Calculated properties

(0001)-oriented Ru with a (2×2) superstructure of hcp-bound O (one O per four surface Ru atoms), reaction O-[C3H9Si]* + Hf(NMe2)4 → O-Hf(NMe2)3* + [C3H9Si]NMe2 (Hf(NMe2)4 = tetrakis(dimethylamido)hafnium) at a full inhibitor layer of (dimethylamino)trimethylsilane (bound by SiMe3(NMe2) → SiC3H9* + C2H6N*; 1.1 per nm²), supercell area of 1.76 nm² by rev-vdW-DF2//r²SCAN+rVV10 (remark: not checked against measurements; a higher saddle may lie on the way; an unconfirmed saddle) => saddle-point energy relative to the isolated reactants 0.03 eV, E_TS − E_IS, with the adsorbed state as initial state (IS) 0.88 eV
Cu(100) (clean surface), reaction [C6H6N]* + MoCl5 → Cl* + [C6H6N]MoCl4* at a full inhibitor layer of aniline (bound by aniline → C6H6N* + ½ H2; 3.9 per nm²), supercell area of 1.01 nm² by r²SCAN+rVV10 (remark: not checked against measurements; the top may be a constrained point on the way into the layer) => saddle-point energy relative to the isolated reactants -0.05 eV